Relaxed structures from a DFT study of Pt(MeCp)Me3 adsorbed on bare Cu(100)

They can include metastable forms and reference structures, such as a clean host or a free molecule. Learned potentials proposed many of the starting structures, and made any amorphous part.

A slab (C9Cu64H16Pt), relaxed in r2SCAN+rVV10 with the first 32 atoms held:
90
Lattice="10.07 0 0 0 10.07 0 0 0 26" pbc="T T F"
Cu 1.259 1.259 5
Cu 3.776 1.259 5
Cu 6.294 1.259 5
Cu 8.811 1.259 5
Cu 1.259 3.776 5
Cu 3.776 3.776 5
Cu 6.294 3.776 5
Cu 8.811 3.776 5
Cu 1.259 6.294 5
Cu 3.776 6.294 5
Cu 6.294 6.294 5
Cu 8.811 6.294 5
Cu 1.259 8.811 5
Cu 3.776 8.811 5
Cu 6.294 8.811 5
Cu 8.811 8.811 5
Cu 0 0 6.78
Cu 2.518 0 6.78
Cu 5.035 0 6.78
Cu 7.553 0 6.78
Cu 0 2.518 6.78
Cu 2.518 2.518 6.78
Cu 5.035 2.518 6.78
Cu 7.553 2.518 6.78
Cu 0 5.035 6.78
Cu 2.518 5.035 6.78
Cu 5.035 5.035 6.78
Cu 7.553 5.035 6.78
Cu 0 7.553 6.78
Cu 2.518 7.553 6.78
Cu 5.035 7.553 6.78
Cu 7.553 7.553 6.78
Cu 6.286 8.807 8.544
Cu 1.243 1.274 8.582
Cu 3.763 1.254 8.558
Cu 6.316 1.256 8.56
Cu 8.812 1.295 8.606
Cu 1.241 3.78 8.591
Cu 3.764 3.775 8.563
Cu 6.334 3.772 8.587
Cu 8.807 3.773 8.628
Cu 1.248 6.289 8.581
Cu 3.765 6.299 8.56
Cu 6.32 6.289 8.562
Cu 8.812 6.264 8.592
Cu 1.264 8.815 8.556
Cu 3.769 8.813 8.559
Cu 8.82 8.811 8.553
Cu 5.026 2.481 10.229
Cu 5.045 5.063 10.224
Cu 2.502 2.475 10.331
Cu 2.5 5.078 10.322
Cu 0.002 7.576 10.298
Cu 2.515 7.575 10.3
Cu 5.041 7.56 10.281
Cu 7.552 7.581 10.281
Cu 7.543 10.02 10.273
Cu 0.01 10.059 10.29
Cu 2.516 10.063 10.307
Cu 5.035 10.063 10.283
Cu 7.536 2.437 10.434
Cu 0.03 2.511 10.423
Cu 0.024 5.075 10.404
Cu 7.564 5.092 10.428
H 3.879 4.878 12.067
H 3.974 3.099 12.255
Pt 1.351 3.807 12.294
C 7.008 4.454 12.431
C 6.983 3.003 12.46
C 8.335 4.866 12.545
H 6.092 2.407 12.626
C 8.286 2.523 12.625
C 3.433 4 12.577
H 6.137 5.084 12.563
H 9.538 0.754 12.716
H 7.798 0.441 12.806
C 9.205 3.685 12.753
H 8.64 5.88 12.765
C 8.589 1.137 13.102
H 2.254 1.562 13.386
H 2.092 6.138 13.355
H 3.614 4.144 13.646
C 1.376 5.388 13.688
H 0.384 5.834 13.747
C 1.659 2.372 13.81
H 9.562 3.708 13.791
H 8.647 1.124 14.197
H 0.705 1.986 14.158
H 2.195 2.829 14.642
H 1.669 4.998 14.665

A slab (C9Cu64H16Pt), relaxed in r2SCAN+rVV10 with the first 32 atoms held:
90
Lattice="10.07 0 0 0 10.07 0 0 0 26" pbc="T T F"
Cu 1.259 1.259 5
Cu 3.776 1.259 5
Cu 6.294 1.259 5
Cu 8.811 1.259 5
Cu 1.259 3.776 5
Cu 3.776 3.776 5
Cu 6.294 3.776 5
Cu 8.811 3.776 5
Cu 1.259 6.294 5
Cu 3.776 6.294 5
Cu 6.294 6.294 5
Cu 8.811 6.294 5
Cu 1.259 8.811 5
Cu 3.776 8.811 5
Cu 6.294 8.811 5
Cu 8.811 8.811 5
Cu 0 0 6.78
Cu 2.518 0 6.78
Cu 5.035 0 6.78
Cu 7.553 0 6.78
Cu 0 2.518 6.78
Cu 2.518 2.518 6.78
Cu 5.035 2.518 6.78
Cu 7.553 2.518 6.78
Cu 0 5.035 6.78
Cu 2.518 5.035 6.78
Cu 5.035 5.035 6.78
Cu 7.553 5.035 6.78
Cu 0 7.553 6.78
Cu 2.518 7.553 6.78
Cu 5.035 7.553 6.78
Cu 7.553 7.553 6.78
Cu 1.267 1.266 8.583
Cu 3.774 1.269 8.588
Cu 6.291 1.259 8.576
Cu 8.812 1.251 8.565
Cu 1.27 3.774 8.586
Cu 3.775 3.771 8.598
Cu 6.285 3.773 8.583
Cu 8.812 3.777 8.564
Cu 1.261 6.291 8.577
Cu 3.772 6.29 8.576
Cu 6.295 6.297 8.57
Cu 8.811 6.301 8.567
Cu 1.252 8.811 8.567
Cu 3.777 8.811 8.566
Cu 6.3 8.811 8.568
Cu 8.811 8.811 8.576
Cu 0.002 0.003 10.309
Cu 7.551 0.002 10.313
Cu 5.056 2.502 10.341
Cu 7.565 2.513 10.3
Cu 10.053 2.517 10.299
Cu 7.56 5.038 10.297
Cu 10.058 5.037 10.298
Cu 2.512 5.055 10.332
Cu 5.044 5.058 10.306
Cu 0.002 7.551 10.312
Cu 2.517 7.561 10.307
Cu 5.036 7.56 10.304
Cu 7.55 7.551 10.314
Cu 2.517 10.052 10.299
Cu 5.037 10.055 10.299
Cu 2.512 2.512 10.366
H 6.923 4.433 12.618
H 2.151 2.036 12.695
C 2.922 2.793 12.78
H 1.756 4.701 12.836
C 2.715 4.2 12.882
H 4.805 1.58 13.014
C 4.328 2.55 12.989
C 3.974 4.823 13.142
C 4.974 3.797 13.22
H 4.149 5.884 13.246
C 6.421 4.006 13.498
H 6.919 3.064 13.732
H 6.571 4.702 14.326
Pt 3.43 3.457 14.994
H 2.261 1.194 15.541
H 1.928 5.406 15.836
H 1.008 3.876 15.882
C 3.017 1.764 16.083
C 1.962 4.351 16.114
H 3.93 1.173 16.175
H 5.653 3.404 16.339
C 4.711 3.923 16.526
H 4.872 5.002 16.523
H 2.642 2.004 17.077
H 2.158 4.265 17.182
H 4.319 3.618 17.495

The free adsorbate (C9H16Pt), relaxed in r2SCAN+rVV10:
26
C9H16Pt
Pt 0.327 0.395 -0.057
C -1.475 -0.392 -1.312
C -1.623 -0.916 -0.002
C -1.629 -2.357 0.376
C -1.789 0.19 0.891
C -1.767 1.388 0.114
C -1.569 1.038 -1.242
H -1.335 -0.978 -2.208
H -2.654 -2.722 0.475
H -1.127 -2.52 1.331
H -1.13 -2.964 -0.379
H -1.947 0.122 1.957
H -1.859 2.391 0.501
H -1.509 1.722 -2.074
C 1.572 -0.985 0.823
H 2.623 -0.747 0.663
H 1.361 -1.964 0.386
H 1.374 -1.014 1.896
C 1.397 1.802 0.995
H 0.906 1.963 1.956
H 1.411 2.737 0.432
H 2.422 1.479 1.171
C 1.81 0.561 -1.477
H 2.754 0.875 -1.033
H 1.951 -0.404 -1.966
H 1.503 1.303 -2.216

A slab (C9Cu64H16Pt), relaxed in rev-vdW-DF2 with the first 32 atoms held:
90
Lattice="10.204 0 0 0 10.204 0 0 0 26.3458" pbc="T T F"
Cu 1.276 1.276 5.066
Cu 3.826 1.276 5.066
Cu 6.378 1.276 5.066
Cu 8.928 1.276 5.066
Cu 1.276 3.826 5.066
Cu 3.826 3.826 5.066
Cu 6.378 3.826 5.066
Cu 8.928 3.826 5.066
Cu 1.276 6.378 5.066
Cu 3.826 6.378 5.066
Cu 6.378 6.378 5.066
Cu 8.928 6.378 5.066
Cu 1.276 8.928 5.066
Cu 3.826 8.928 5.066
Cu 6.378 8.928 5.066
Cu 8.928 8.928 5.066
Cu 0 0 6.87
Cu 2.551 0 6.87
Cu 5.102 0 6.87
Cu 7.653 0 6.87
Cu 0 2.551 6.87
Cu 2.551 2.551 6.87
Cu 5.102 2.551 6.87
Cu 7.653 2.551 6.87
Cu 0 5.102 6.87
Cu 2.551 5.102 6.87
Cu 5.102 5.102 6.87
Cu 7.653 5.102 6.87
Cu 0 7.653 6.87
Cu 2.551 7.653 6.87
Cu 5.102 7.653 6.87
Cu 7.653 7.653 6.87
Cu 1.259 1.289 8.692
Cu 3.811 1.268 8.666
Cu 6.401 1.273 8.67
Cu 8.93 1.315 8.72
Cu 1.256 3.829 8.693
Cu 3.812 3.825 8.668
Cu 6.423 3.823 8.696
Cu 8.927 3.823 8.743
Cu 8.93 6.346 8.707
Cu 1.262 6.375 8.688
Cu 3.813 6.386 8.667
Cu 6.407 6.375 8.673
Cu 1.281 8.932 8.669
Cu 3.819 8.93 8.672
Cu 6.368 8.924 8.654
Cu 8.938 8.927 8.663
Cu 5.107 5.128 10.342
Cu 5.089 2.52 10.351
Cu 2.535 5.139 10.442
Cu 0.001 7.674 10.436
Cu 2.547 7.671 10.437
Cu 5.106 7.658 10.419
Cu 7.653 7.679 10.418
Cu 0.007 10.195 10.425
Cu 2.547 10.197 10.446
Cu 5.102 10.2 10.421
Cu 7.643 10.155 10.403
Cu 2.538 2.511 10.46
Cu 0.035 5.138 10.54
Cu 0.038 2.548 10.562
Cu 7.635 2.476 10.569
Cu 7.669 5.15 10.559
H 3.896 4.97 12.338
H 4.017 3.175 12.43
Pt 1.387 3.854 12.45
C 7.089 3.062 12.624
C 7.136 4.516 12.595
H 6.267 5.167 12.702
H 6.179 2.476 12.768
C 8.384 2.563 12.838
C 3.466 4.057 12.801
C 8.47 4.905 12.761
H 9.562 0.729 12.875
C 9.311 3.711 12.964
H 8.794 5.924 12.966
H 7.809 0.501 13.069
C 8.651 1.166 13.316
H 2.112 6.214 13.505
H 2.53 1.737 13.633
C 1.4 5.452 13.844
C 1.697 2.381 13.944
H 3.618 4.136 13.889
H 0.396 5.887 13.901
H 9.769 3.717 13.966
H 0.79 1.782 14.053
H 8.773 1.16 14.414
H 1.701 5.066 14.828
H 1.942 2.879 14.893

A slab (C9Cu64H16Pt), relaxed in vdW-DF2 with the first 32 atoms held:
90
Lattice="10.6168 0 0 0 10.6168 0 0 0 27.4118" pbc="T T F"
Cu 1.327 1.327 5.271
Cu 3.981 1.327 5.271
Cu 6.636 1.327 5.271
Cu 9.289 1.327 5.271
Cu 1.327 3.981 5.271
Cu 3.981 3.981 5.271
Cu 6.636 3.981 5.271
Cu 9.289 3.981 5.271
Cu 1.327 6.636 5.271
Cu 3.981 6.636 5.271
Cu 6.636 6.636 5.271
Cu 9.289 6.636 5.271
Cu 1.327 9.289 5.271
Cu 3.981 9.289 5.271
Cu 6.636 9.289 5.271
Cu 9.289 9.289 5.271
Cu 0 0 7.148
Cu 2.655 0 7.148
Cu 5.308 0 7.148
Cu 7.963 0 7.148
Cu 0 2.655 7.148
Cu 2.655 2.655 7.148
Cu 5.308 2.655 7.148
Cu 7.963 2.655 7.148
Cu 0 5.308 7.148
Cu 2.655 5.308 7.148
Cu 5.308 5.308 7.148
Cu 7.963 5.308 7.148
Cu 0 7.963 7.148
Cu 2.655 7.963 7.148
Cu 5.308 7.963 7.148
Cu 7.963 7.963 7.148
Cu 1.302 1.324 9.025
Cu 3.969 1.3 8.992
Cu 6.676 1.331 9.03
Cu 1.312 3.983 9.012
Cu 3.971 3.98 8.992
Cu 6.691 3.979 9.043
Cu 1.304 6.647 9.022
Cu 6.685 6.626 9.034
Cu 3.976 6.666 8.988
Cu 1.323 9.294 9.028
Cu 3.97 9.291 9.015
Cu 6.636 9.285 9.011
Cu 9.297 9.288 9.017
Cu 9.274 1.386 9.101
Cu 9.271 3.981 9.132
Cu 9.276 6.578 9.098
Cu 5.262 2.619 10.717
Cu 5.275 5.341 10.713
Cu 2.679 2.602 10.834
Cu 2.688 5.374 10.812
Cu 2.651 7.981 10.849
Cu 5.307 7.974 10.824
Cu 5.303 10.6 10.821
Cu 7.962 10.58 10.84
Cu 0.064 2.667 10.946
Cu 0.064 5.319 10.938
Cu 7.966 7.98 10.851
Cu 10.609 7.978 10.855
Cu 2.65 10.604 10.852
Cu 10.608 10.613 10.853
Cu 7.954 2.614 11.075
Cu 7.988 5.322 11.1
Pt 1.579 4.036 12.844
H 6.156 2.648 12.96
H 6.266 5.274 12.97
C 7.09 3.185 13.094
C 7.153 4.661 13.091
H 4.023 3.27 13.647
H 3.939 5.063 13.612
H 9.07 0.785 13.785
H 0.348 1.924 13.94
C 3.442 4.146 13.922
H 0.139 6.046 13.89
C 8.09 2.716 14
C 8.203 5.019 13.985
H 2.116 1.716 14.113
H 1.879 6.388 14.136
C 1.28 2.404 14.218
C 1.094 5.638 14.204
H 8.484 6.031 14.237
H 7.387 0.697 14.286
C 8.307 1.278 14.399
C 8.78 3.844 14.503
H 3.239 4.158 14.99
H 1.233 2.807 15.229
H 9.603 3.806 15.2
H 1.038 5.225 15.211
H 8.634 1.207 15.439
